DFT results

According to sX-LDA, a (0 1 0)-oriented ordered Rb₀.₅Na₂.₅As surface (space group Immm) (4.5 Å slab) has a valence band maximum below the vacuum level of 2.89 eV.
At the LDA level, a 2D sheet of rhombohedral CrCl₃ (2-layer) shows a valence band maximum below the vacuum level of 6.63 eV.
According to HSE06, a (0 1 0)-oriented GeO₂ surface (space group Pna2₁) (10.8 Å slab) has a valence band maximum below the vacuum level of 9.15 eV.
According to r2SCAN+D3(BJ)-ATM, a (112̄0)-oriented ordered Mg₀.₅Cd₀.₅S₀.₅Te₀.₅ surface (space group R3m) (6.5 Å slab) has a valence band maximum below the vacuum level of 5.74 eV.
At the PBEsol level, a (0 0 1)-oriented In₂Sr₃P₄ surface (space group Pnnm) (6.4 Å slab) shows a valence band maximum below the vacuum level of 3.89 eV.
According to HSE06, a 2D sheet of RuI₃ (remark: doubtful) has a valence band maximum below the vacuum level of 6.04 eV.
At the HISS+SOC level, a (1 0 0)-oriented Ac₂CsF₇ surface (space group Cmmm) (3.9 Å slab) shows a valence band maximum below the vacuum level of 9.50 eV.
At the LDA level, a (1 0 0)-oriented HgRb₂GeSe₄ surface (space group I4̄) (11.6 Å slab) shows a valence band maximum below the vacuum level of 5.42 eV.